Computed values

Calculations on the cleavage of the Si–Ge bond by aqueous OH⁻ in the Si(GeH3)2F-GeH3 cluster model of SiGe (plus 3 explicit H2O, etchant conc. 1 M, proceeding associatively) with PBE0-D3(BJ)/SMD//B3LYP-D4 (remark: this method missed its lab check) yield a Gibbs energy of the reactant complex relative to the separated reactants (25 °C) of 34.2 kJ/mol, a Gibbs energy of the first transition state relative to the separated reactants (Si-O forms and 2 H transfers, 25 °C) of 36.9 kJ/mol, a Gibbs energy of the first intermediate relative to the separated reactants (adduct, 25 °C) of -14.4 kJ/mol, a Gibbs energy of the second intermediate relative to the separated reactants (with the bond broken and a new group on the center, 25 °C) of -8.9 kJ/mol, a Gibbs energy of the third transition state relative to the separated reactants (H transfer, 25 °C) of -5.5 kJ/mol and a Gibbs energy of the product complex relative to the separated reactants (25 °C) of -76.6 kJ/mol. Calculations on Si–Si bond scission by aqueous HF2⁻ in Si(GeH3)(SiH3)(OH)-SiH3 (SiGe cluster model) (plus 3 explicit H2O, etchant conc. 1 M, proceeding associatively) with PBE0-D3(BJ)/SMD//B3LYP-D4 (remark: this method missed its lab check) yield a Gibbs energy of the reactant complex relative to the separated reactants (25 °C) of 18.1 kJ/mol, a Gibbs energy of the first transition state relative to the separated reactants (Si-F forms and 2 H transfers, 25 °C) of 57.6 kJ/mol, a Gibbs energy of the first intermediate relative to the separated reactants (adduct, 25 °C) of 43.4 kJ/mol, a Gibbs energy of the second intermediate relative to the separated reactants (with the bond broken and a new group on the center, 25 °C) of 67.9 kJ/mol, a Gibbs energy of the third transition state relative to the separated reactants (2 H transfers, 25 °C) of 73.2 kJ/mol and a Gibbs energy of the product complex relative to the separated reactants (25 °C) of -59.4 kJ/mol. With PBE0-D3(BJ)/SMD//B3LYP-D4, we obtain for Si-O bond breaking (Ti silicate cluster: Si(OH)3-OTi(OH)3, etchant: H3PO4, solvent: water) (plus 3 explicit H2O, etchant conc. 1 M, proceeding associatively) (remark: this method missed its lab check; includes the metal's uptake of water; the metal may hold too few waters; forms with a further bridge, which can be much lower, were left out) a Gibbs energy of the reactant complex relative to the separated reactants (25 °C) of -0.7 kJ/mol, a Gibbs energy of the first transition state relative to the separated reactants (Si-O forms, 25 °C) of 55.7 kJ/mol, a Gibbs energy of the first intermediate relative to the separated reactants (adduct, 25 °C) of 42.2 kJ/mol, a Gibbs energy of the second transition state relative to the separated reactants (H transfer, 25 °C) of 69.1 kJ/mol, a Gibbs energy of the second intermediate relative to the separated reactants (adduct, 25 °C) of 49.1 kJ/mol and a Gibbs energy of the third transition state relative to the separated reactants (Si-O breaks and H transfer, 25 °C) of 64.3 kJ/mol. With LC-ωPBE-D3(BJ)/SMD//B3LYP-D4, we obtain for the aqueous cleavage of the In-P bond of In(OH)2(H2O)-PH2 (a cluster model of InP) by H2SO4 (3 further explicit waters, etchant at 1 mol/L, its parts already together, a path on which the metal first binds the new group) (remark: this method missed its lab check; includes the metal's uptake of water; the metal may hold too few waters) a Gibbs energy of the reactant complex relative to the separated reactants (25 °C) of -79.8 kJ/mol, a Gibbs energy of the first transition state relative to the separated reactants (In-O forms, 25 °C) of -66.9 kJ/mol, a Gibbs energy of the first intermediate relative to the separated reactants (with the bond whole and a new group other than water on the metal, 25 °C) of -91.8 kJ/mol, a Gibbs energy of the second transition state relative to the separated reactants (2 H transfers, 25 °C) of -22.4 kJ/mol, a Gibbs energy of the second intermediate relative to the separated reactants (with the bond whole and a new group other than water on the metal, 25 °C) of -78.8 kJ/mol and a Gibbs energy of the third transition state relative to the separated reactants (In-P breaks, 25 °C) of -41.8 kJ/mol. Calculations on the aqueous cleavage of the Sc-O bond of ScF2(H2O)-OSc(OH)2(H2O) (a cluster model of Sc2O3) by water (3 further explicit waters, in pure water, hydrolysis) with PBE0-D3(BJ)/SMD//B3LYP-D4 (remark: this method missed its lab check; includes the metal's uptake of water; the metal may hold too few waters; forms with a further bridge, which can be much lower, were left out) yield a Gibbs energy of the reactant complex relative to the separated reactants (25 °C) of -62.0 kJ/mol, a Gibbs energy of the transition state relative to the separated reactants (Sc-O breaks, 25 °C) of -15.8 kJ/mol and a Gibbs energy of the product complex relative to the separated reactants (25 °C) of -35.5 kJ/mol. With ωB97M-V/C-PCM//B3LYP-D4, we obtain for the aqueous cleavage of the Si-O bond of Si(OH)F2-OSiH3 (a cluster model of SiO2) by OH⁻ (3 further explicit waters, etchant at 1 mol/L, associative path) (remark: this method missed its lab check) a Gibbs energy of the reactant complex relative to the separated reactants (25 °C) of -41.4 kJ/mol, a Gibbs energy of the first transition state relative to the separated reactants (Si-O forms and 2 H transfers, 25 °C) of 10.9 kJ/mol, a Gibbs energy of the intermediate relative to the separated reactants (adduct, 25 °C) of -60.8 kJ/mol, a Gibbs energy of the second transition state relative to the separated reactants (Si-O breaks, 25 °C) of -4.4 kJ/mol and a Gibbs energy of the product complex relative to the separated reactants (25 °C) of -50.0 kJ/mol. With ωB97M-V/C-PCM//B3LYP-D4, we obtain for the Si–N scission reaction between F⁻ and a water-solvated silicon nitride cluster (Si(OH)3-NHSiH3) (plus 3 explicit H2O, etchant conc. 1 M, proceeding associatively) (remark: this method missed its lab check) a Gibbs energy of the reactant complex relative to the separated reactants (25 °C) of 4.5 kJ/mol, a Gibbs energy of the first transition state relative to the separated reactants (Si-F forms, 25 °C) of 40.4 kJ/mol, a Gibbs energy of the first intermediate relative to the separated reactants (adduct, 25 °C) of 18.3 kJ/mol, a Gibbs energy of the second transition state relative to the separated reactants (H transfer, 25 °C) of 60.3 kJ/mol, a Gibbs energy of the second intermediate relative to the separated reactants (adduct, 25 °C) of 55.6 kJ/mol and a Gibbs energy of the third intermediate relative to the separated reactants (adduct, 25 °C) of 42.5 kJ/mol. Calculations on the aqueous cleavage of the Si-B bond of SiH2(OH)-BH3⁻ (a cluster model of boron-doped silicon) by OH⁻ (direct reaction in 1 M etchant without forming an adduct, 3 extra explicit solvent waters) with LC-ωPBE-D3(BJ)/SMD//B3LYP-D4 (remark: this method missed its lab check; continuum solvation is poor at so high a charge) yield a Gibbs energy of the reactant complex relative to the separated reactants (25 °C) of 29.1 kJ/mol, a Gibbs energy of the first transition state relative to the separated reactants (H transfer, 25 °C) of 160.0 kJ/mol, a Gibbs energy of the intermediate relative to the separated reactants (with the bond whole, 25 °C) of 83.6 kJ/mol, a Gibbs energy of the second transition state relative to the separated reactants (Si-O forms, Si-B breaks and H transfer, 25 °C) of 99.5 kJ/mol and a Gibbs energy of the product complex relative to the separated reactants (25 °C) of -86.1 kJ/mol. With LC-ωPBE-D3(BJ)/SMD//B3LYP-D4, we obtain for the cleavage of the Si–Si bond in the Si cluster model SiH2(OH)-SiH3 by aqueous HF2⁻ (plus 3 explicit H2O, etchant conc. 1 M, proceeding associatively) (remark: this method missed its lab check) a Gibbs energy of the reactant complex relative to the separated reactants (25 °C) of 22.6 kJ/mol, a Gibbs energy of the first transition state relative to the separated reactants (Si-F forms, 25 °C) of 60.5 kJ/mol, a Gibbs energy of the first intermediate relative to the separated reactants (adduct, 25 °C) of 35.1 kJ/mol, a Gibbs energy of the second transition state relative to the separated reactants (Si-Si breaks, 25 °C) of 80.9 kJ/mol, a Gibbs energy of the second intermediate relative to the separated reactants (with the bond broken and a new group on the center, 25 °C) of 74.3 kJ/mol and a Gibbs energy of the third transition state relative to the separated reactants (H transfer, 25 °C) of 72.4 kJ/mol. With LC-ωPBE-D3(BJ)/SMD//B3LYP-D4, we obtain for the NH3-assisted Al-N hydrolysis step in aqueous etching of AlN (modeled by the Al(OH)2(H2O)-NHAl(OH)2(H2O) cluster) (extra explicit H2O: 3, etchant: 1 mol/L, reaction type: hydrolysis) (remark: this method missed its lab check; includes the metal's uptake of water; the metal may hold too few waters; forms with a further bridge, which can be much lower, were left out) a Gibbs energy of the reactant complex relative to the separated reactants (25 °C) of -23.9 kJ/mol, a Gibbs energy of the transition state relative to the separated reactants (Al-N breaks and H transfer, 25 °C) of 32.8 kJ/mol and a Gibbs energy of the product complex relative to the separated reactants (25 °C) of -60.1 kJ/mol. With PBE0-D3(BJ)/SMD//B3LYP-D4, we obtain for the aqueous cleavage of the Si-H bond of SiH(SiH3)2-H (a cluster model of silicon) by H3PO4 (3 further explicit waters, etchant at 1 mol/L, direct path with no adduct) (remark: this method missed its lab check) a Gibbs energy of the reactant complex relative to the separated reactants (25 °C) of 29.3 kJ/mol, a Gibbs energy of the transition state relative to the separated reactants (Si-O forms, Si-H breaks and 2 H transfers, 25 °C) of 103.8 kJ/mol and a Gibbs energy of the product complex relative to the separated reactants (25 °C) of -18.4 kJ/mol. Calculations on F⁻-induced Si–Si bond scission in the silicon model cluster Si(SiH3)F2–SiH3 in water (plus 3 explicit H2O, etchant conc. 1 M, proceeding associatively) with PBE0-D3(BJ)/SMD//B3LYP-D4 (remark: this method missed its lab check) yield a Gibbs energy of the reactant complex relative to the separated reactants (25 °C) of 33.5 kJ/mol, a Gibbs energy of the first intermediate relative to the separated reactants (adduct, 25 °C) of -1.8 kJ/mol, a Gibbs energy of the second intermediate relative to the separated reactants (with the bond broken and a new group on the center, 25 °C) of 56.4 kJ/mol, a Gibbs energy of the third transition state relative to the separated reactants (Si-O forms and H transfer, 25 °C) of 58.1 kJ/mol and a Gibbs energy of the product complex relative to the separated reactants (25 °C) of -100.9 kJ/mol. Calculations on the aqueous cleavage of the Si-O bond of Si(OH)2-O in the ring Si(OH)2O(SiH2O)3 (a cluster model of SiO2) by HF (plus 3 explicit H2O, etchant conc. 1 M, proceeding associatively) with PBE0-D3(BJ)/SMD//B3LYP-D4 (remark: this method missed its lab check) yield a Gibbs energy of the reactant complex relative to the separated reactants (25 °C) of 18.3 kJ/mol, a Gibbs energy of the first transition state relative to the separated reactants (Si-F forms and 2 H transfers, 25 °C) of 58.0 kJ/mol, a Gibbs energy of the first intermediate relative to the separated reactants (adduct, 25 °C) of 40.6 kJ/mol, a Gibbs energy of the second transition state relative to the separated reactants (H transfer, 25 °C) of 45.3 kJ/mol, a Gibbs energy of the second intermediate relative to the separated reactants (adduct, 25 °C) of 49.2 kJ/mol and a Gibbs energy of the third transition state relative to the separated reactants (Si-O breaks, 25 °C) of 50.1 kJ/mol. Calculations on the aqueous hydrolysis of the germanium model compound GeH2(GeH3)-GeH3 at the Ge-Ge bond (extra explicit H2O: 3, medium: pure water, mechanism: direct with no adduct) with r2SCAN-D4/SMD//B3LYP-D4 (remark: this method missed its lab check) yield a Gibbs energy of the reactant complex relative to the separated reactants (25 °C) of 20.4 kJ/mol, a Gibbs energy of the intermediate relative to the separated reactants (with the bond broken and a new group on the center, 25 °C) of 148.3 kJ/mol and a Gibbs energy of the product complex relative to the separated reactants (25 °C) of 39.4 kJ/mol. Calculations on the aqueous oxidation of the Si-Si bond of SiH2(OH)-Si(GeH3)3 (a cluster model of SiGe) by peracetic acid (multistep oxidation in 1 M etchant with 3 extra explicit solvent waters) with ωB97M-V/SMD//B3LYP-D4 (remark: this method missed its lab check) yield a Gibbs energy of the reactant complex relative to the separated reactants (25 °C) of 21.5 kJ/mol, a Gibbs energy of the intermediate relative to the separated reactants (adduct, 25 °C) of 67.6 kJ/mol, a Gibbs energy of the second transition state relative to the separated reactants (Si-O forms, Si-Si breaks and O-O breaks, 25 °C) of 79.7 kJ/mol and a Gibbs energy of the product complex relative to the separated reactants (25 °C) of -493.9 kJ/mol. Calculations on the aqueous oxidation of the In-N bond of InCl2(H2O)-NH2 (a cluster model of InN) by H2O2 (3 further explicit waters, etchant at 1 mol/L, multistep oxidation) with ωB97M-V/SMD//B3LYP-D4 (remark: this method missed its lab check; includes the metal's uptake of water; the metal may hold too few waters) yield a Gibbs energy of the reactant complex relative to the separated reactants (25 °C) of 3.7 kJ/mol, a Gibbs energy of the intermediate relative to the separated reactants (with the bond whole and a new group other than water on the metal, 25 °C) of -8.6 kJ/mol and a Gibbs energy of the product complex relative to the separated reactants (25 °C) of -86.4 kJ/mol. With ωB97M-V/SMD//B3LYP-D4, we obtain for the aqueous cleavage of the Si-O bond of SiH(SiH3)2-OH (a cluster model of silicon) by HF with H3O⁺ (3 additional explicit water molecules, 1 M preassociated etchant, associative pathway) (remark: this method missed its lab check) a Gibbs energy of the reactant complex relative to the separated reactants (25 °C) of 26.7 kJ/mol, a Gibbs energy of the first transition state relative to the separated reactants (Si-F forms and 3 H transfers, 25 °C) of 43.1 kJ/mol, a Gibbs energy of the intermediate relative to the separated reactants (adduct, 25 °C) of 17.5 kJ/mol and a Gibbs energy of the product complex relative to the separated reactants (25 °C) of 1.1 kJ/mol. With r2SCAN-D4/SMD//B3LYP-D4, we obtain for neutral hydrolysis of the Si–C bond of the SiC or SiCO model cluster Si(OH)3-CH2SiH3 in water (extra explicit H2O: 2, medium: pure water, mechanism: direct with no adduct) (remark: this method missed its lab check) a Gibbs energy of the reactant complex relative to the separated reactants (25 °C) of 6.6 kJ/mol, a Gibbs energy of the transition state relative to the separated reactants (Si-O forms, Si-C breaks and H transfer, 25 °C) of 172.3 kJ/mol and a Gibbs energy of the product complex relative to the separated reactants (25 °C) of -76.8 kJ/mol. With DLPNO-CCSD(T)/CBS//B3LYP-D4 plus ωB97M-V/SMD solvation, we obtain for the aqueous cleavage of the Si-O bond of Si(NH2)2(OH)-OSiH3 (a cluster model of silicon oxynitride) by acid hydrolysis with H3O⁺ (3 further explicit waters, etchant at 1 mol/L, associative path) (remark: this method missed its lab check) a Gibbs energy of the reactant complex relative to the separated reactants (25 °C) of -14.0 kJ/mol, a Gibbs energy of the first transition state relative to the separated reactants (Si-O forms, 25 °C) of 6.7 kJ/mol, a Gibbs energy of the first intermediate relative to the separated reactants (adduct, 25 °C) of -11.6 kJ/mol, a Gibbs energy of the second intermediate relative to the separated reactants (adduct, 25 °C) of 5.1 kJ/mol, a Gibbs energy of the third transition state relative to the separated reactants (2 H transfers, 25 °C) of 8.2 kJ/mol and a Gibbs energy of the third intermediate relative to the separated reactants (adduct, 25 °C) of -72.2 kJ/mol. With PBE0-D3(BJ)/SMD//B3LYP-D4, we obtain for Si–Si bond breaking by HF attack on Si(OH)3-SiH3 in water (cluster model for Si) (plus 2 explicit H2O, etchant conc. 1 M, proceeding associatively) (remark: this method missed its lab check) a Gibbs energy of the reactant complex relative to the separated reactants (25 °C) of 14.8 kJ/mol, a Gibbs energy of the first transition state relative to the separated reactants (Si-F forms and 2 H transfers, 25 °C) of 57.0 kJ/mol, a Gibbs energy of the intermediate relative to the separated reactants (adduct, 25 °C) of 50.4 kJ/mol, a Gibbs energy of the second transition state relative to the separated reactants (Si-Si breaks and 2 H transfers, 25 °C) of 85.4 kJ/mol and a Gibbs energy of the product complex relative to the separated reactants (25 °C) of -100.0 kJ/mol. With ωB97M-V/SMD//B3LYP-D4, we obtain for the aqueous cleavage of the Zn-O bond of Zn(OH)(H2O)2-OGa(OH)2(H2O) (a cluster model of an oxide of In, Ga, Zn or Sn, such as IGZO or ITO) by acid hydrolysis with H3O⁺ (extra explicit H2O: 3, etchant: 1 mol/L, reaction type: hydrolysis) (remark: this method missed its lab check; includes the metal's uptake of water; the metal may hold too few waters; forms with a further bridge, which can be much lower, were left out) a Gibbs energy of the reactant complex relative to the separated reactants (25 °C) of -57.6 kJ/mol, a Gibbs energy of the transition state relative to the separated reactants (Zn-O breaks, 25 °C) of -36.5 kJ/mol and a Gibbs energy of the product complex relative to the separated reactants (25 °C) of -37.2 kJ/mol. Calculations on the splitting of the silicon–hydrogen bond of Si(OSiH3)3–H (a cluster mimicking the native oxide film on silicon) by NH2O⁻ in water (plus 3 explicit H2O, etchant conc. 1 M, proceeding associatively) with LC-ωPBE-D3(BJ)/SMD//B3LYP-D4 (remark: this method missed its lab check) yield a Gibbs energy of the reactant complex relative to the separated reactants (25 °C) of 38.2 kJ/mol, a Gibbs energy of the first intermediate relative to the separated reactants (adduct, 25 °C) of -7.4 kJ/mol, a Gibbs energy of the second transition state relative to the separated reactants (Si-O forms and H transfer, 25 °C) of 31.5 kJ/mol, a Gibbs energy of the second intermediate relative to the separated reactants (adduct, 25 °C) of 22.4 kJ/mol, a Gibbs energy of the third transition state relative to the separated reactants (Si-H breaks and H transfer, 25 °C) of 42.7 kJ/mol and a Gibbs energy of the product complex relative to the separated reactants (25 °C) of -85.1 kJ/mol. With ωB97M-V/SMD//B3LYP-D4, we obtain for the silicon nitride wet-etch step in which water, aided by H3PO4, cleaves the Si-N bond of the model cluster Si(NH2)(OH)2-NH2 in aqueous solution (plus 3 explicit H2O, etchant conc. 1 M, proceeding associatively) (remark: this method missed its lab check) a Gibbs energy of the reactant complex relative to the separated reactants (25 °C) of -9.5 kJ/mol, a Gibbs energy of the first transition state relative to the separated reactants (Si-O forms, 25 °C) of 2.1 kJ/mol, a Gibbs energy of the first intermediate relative to the separated reactants (adduct, 25 °C) of -12.5 kJ/mol, a Gibbs energy of the second transition state relative to the separated reactants (H transfer, 25 °C) of -6.5 kJ/mol, a Gibbs energy of the second intermediate relative to the separated reactants (adduct, 25 °C) of -12.5 kJ/mol and a Gibbs energy of the third transition state relative to the separated reactants (2 H transfers, 25 °C) of -2.4 kJ/mol. With r2SCAN-D4/SMD//B3LYP-D4, we obtain for the aqueous oxidation of the Si-Sb bond of SiH2(OH)-SbH2 (a cluster model of antimony-doped silicon) by peracetic acid (multistep oxidation in 1 M etchant with 3 extra explicit solvent waters) (remark: this method missed its lab check) a Gibbs energy of the reactant complex relative to the separated reactants (25 °C) of 16.3 kJ/mol, a Gibbs energy of the first transition state relative to the separated reactants (Sb-O forms and O-O breaks, 25 °C) of 44.2 kJ/mol, a Gibbs energy of the first intermediate relative to the separated reactants (with the bond whole after the oxidant has split, 25 °C) of -231.0 kJ/mol, a Gibbs energy of the second intermediate relative to the separated reactants (with the bond whole after the oxidant has split, 25 °C) of -227.0 kJ/mol, a Gibbs energy of the third transition state relative to the separated reactants (Si-O forms and Si-Sb breaks, 25 °C) of -170.0 kJ/mol and a Gibbs energy of the product complex relative to the separated reactants (25 °C) of -397.2 kJ/mol. Calculations on Ga-P bond breaking by H2O in the water-solvated Ga(OH)2(H2O)-PH2 cluster model of GaP (no further explicit waters, etchant at 1 mol/L, hydrolysis) with PBE0-D3(BJ)/SMD//B3LYP-D4 (remark: this method missed its lab check; includes the metal's uptake of water; the metal may hold too few waters) yield a Gibbs energy of the reactant complex relative to the separated reactants (25 °C) of -0.1 kJ/mol, a Gibbs energy of the first transition state relative to the separated reactants (2 H transfers, 25 °C) of 69.1 kJ/mol, a Gibbs energy of the intermediate relative to the separated reactants (with the bond whole and no new group other than water on the metal, 25 °C) of 13.9 kJ/mol and a Gibbs energy of the product complex relative to the separated reactants (25 °C) of 10.9 kJ/mol. Calculations on the aqueous cleavage of the Si-O bond of Si(OSiH3)2(OH)-OSiH3 (a cluster model of SiO2) by OH⁻ (3 further explicit waters, etchant at 1 mol/L, associative path) with r2SCAN-D4/SMD//B3LYP-D4 (remark: this method missed its lab check) yield a Gibbs energy of the reactant complex relative to the separated reactants (25 °C) of -26.7 kJ/mol, a Gibbs energy of the first transition state relative to the separated reactants (Si-O forms and 2 H transfers, 25 °C) of 41.7 kJ/mol, a Gibbs energy of the intermediate relative to the separated reactants (adduct, 25 °C) of -3.2 kJ/mol, a Gibbs energy of the second transition state relative to the separated reactants (Si-O breaks, 25 °C) of 22.6 kJ/mol and a Gibbs energy of the product complex relative to the separated reactants (25 °C) of -24.4 kJ/mol. With ωB97M-V/SMD//B3LYP-D4, we obtain for the aqueous cleavage of the Ge-Ge bond of GeH(GeH3)(SiH3)-GeH3 (a cluster model of SiGe) by F⁻ (3 further explicit waters, etchant at 1 mol/L, direct path with no adduct) (remark: this method missed its lab check) a Gibbs energy of the reactant complex relative to the separated reactants (25 °C) of 33.9 kJ/mol, a Gibbs energy of the intermediate relative to the separated reactants (with the bond broken and a new group on the center, 25 °C) of 137.7 kJ/mol, a Gibbs energy of the second transition state relative to the separated reactants (Ge-O forms and H transfer, 25 °C) of 163.4 kJ/mol and a Gibbs energy of the product complex relative to the separated reactants (25 °C) of 70.3 kJ/mol. Calculations on H3PO4-mediated In–N bond scission in the InN model cluster In(OH)2(H2O)-NHIn(OH)2(H2O) in water (microsolvated by 3 extra waters, 1 mol/L etchant, metal binds the entering ligand first) with ωB97M-V/SMD//B3LYP-D4 (remark: this method missed its lab check; includes the metal's uptake of water; the metal may hold too few waters; forms with a further bridge, which can be much lower, were left out) yield a Gibbs energy of the reactant complex relative to the separated reactants (25 °C) of -75.0 kJ/mol, a Gibbs energy of the first transition state relative to the separated reactants (In-O forms, 25 °C) of -45.0 kJ/mol, a Gibbs energy of the first intermediate relative to the separated reactants (with the bond whole and a new group other than water on the metal, 25 °C) of -94.5 kJ/mol, a Gibbs energy of the second transition state relative to the separated reactants (In-O forms, 25 °C) of -63.8 kJ/mol, a Gibbs energy of the second intermediate relative to the separated reactants (with the bond whole and a new group other than water on the metal, 25 °C) of -83.8 kJ/mol and a Gibbs energy of the third transition state relative to the separated reactants (In-N breaks and H transfer, 25 °C) of -12.4 kJ/mol. With ωB97M-V/C-PCM//B3LYP-D4, we obtain for the Si-N bond-breaking reaction in wet etching of silicon nitride by aqueous HF plus H3O⁺ (cluster model Si(NH2)(OH)2-N(SiH3)2) (3 additional explicit water molecules, 1 M preassociated etchant, associative pathway) (remark: this method missed its lab check) a Gibbs energy of the reactant complex relative to the separated reactants (25 °C) of -15.5 kJ/mol, a Gibbs energy of the first transition state relative to the separated reactants (Si-F forms and H transfer, 25 °C) of -5.5 kJ/mol, a Gibbs energy of the first intermediate relative to the separated reactants (adduct, 25 °C) of -42.1 kJ/mol, a Gibbs energy of the second transition state relative to the separated reactants (H transfer, 25 °C) of -8.4 kJ/mol, a Gibbs energy of the second intermediate relative to the separated reactants (adduct, 25 °C) of -61.1 kJ/mol and a Gibbs energy of the third transition state relative to the separated reactants (Si-N breaks, 25 °C) of -49.5 kJ/mol. Calculations on the cleavage of the Si–N bond by aqueous HF2⁻ in the Si(NH2)3-N(CH3)SiH3 cluster model of SiCN (plus 3 explicit H2O, etchant conc. 1 M, proceeding associatively) with r2SCAN-D4/SMD//B3LYP-D4 (remark: this method missed its lab check) yield a Gibbs energy of the reactant complex relative to the separated reactants (25 °C) of 9.5 kJ/mol, a Gibbs energy of the first transition state relative to the separated reactants (Si-F forms, 25 °C) of 30.6 kJ/mol, a Gibbs energy of the first intermediate relative to the separated reactants (adduct, 25 °C) of -26.9 kJ/mol, a Gibbs energy of the second intermediate relative to the separated reactants (adduct, 25 °C) of 30.8 kJ/mol, a Gibbs energy of the third intermediate relative to the separated reactants (adduct, 25 °C) of -4.8 kJ/mol and a Gibbs energy of the fourth transition state relative to the separated reactants (Si-N breaks, 25 °C) of 7.1 kJ/mol. With LC-ωPBE-D3(BJ)/SMD//B3LYP-D4, we obtain for the cleavage of the Ga–P bond by aqueous OH⁻ in the Ga(OH)2(H2O)-PH2 cluster model of GaP (extra explicit H2O: 6, etchant: 1 mol/L, reaction type: hydrolysis) (remark: this method missed its lab check; includes the metal's uptake of water; the metal may hold too few waters) a Gibbs energy of the reactant complex relative to the separated reactants (25 °C) of -54.3 kJ/mol, a Gibbs energy of the first transition state relative to the separated reactants (Ga-P breaks, 25 °C) of 30.5 kJ/mol, a Gibbs energy of the intermediate relative to the separated reactants (with the bond broken and no new group other than water on the metal, 25 °C) of 20.5 kJ/mol and a Gibbs energy of the product complex relative to the separated reactants (25 °C) of -62.6 kJ/mol. Calculations on Si–O bond cleavage in SiF3-OSiH3 (a cluster model of SiO2) by HF together with H3O⁺ in aqueous solution (3 additional explicit water molecules, 1 M preassociated etchant, associative pathway) with ωB97M-V/SMD//B3LYP-D4 (remark: this method missed its lab check) yield a Gibbs energy of the reactant complex relative to the separated reactants (25 °C) of 25.1 kJ/mol, a Gibbs energy of the first transition state relative to the separated reactants (Si-F forms and H transfer, 25 °C) of 37.6 kJ/mol, a Gibbs energy of the first intermediate relative to the separated reactants (adduct, 25 °C) of 20.9 kJ/mol, a Gibbs energy of the second transition state relative to the separated reactants (H transfer, 25 °C) of 35.2 kJ/mol, a Gibbs energy of the second intermediate relative to the separated reactants (adduct, 25 °C) of 29.9 kJ/mol and a Gibbs energy of the third transition state relative to the separated reactants (Si-O breaks, 25 °C) of 42.4 kJ/mol.